{"compound": "Y2GeBrCl", "space_group": "C2/m", "method": "r2SCAN+D3(BJ)", "D_calc [g cm⁻³]": 4.392, "mean nearest-neighbour (NN) spacing [Å]": 2.842, "lattice parameter a [Å]": 20.25, "b-axis length [Å]": 4.095, "cell length c [Å]": 7.080, "conventional-cell β [degrees]": 109.6}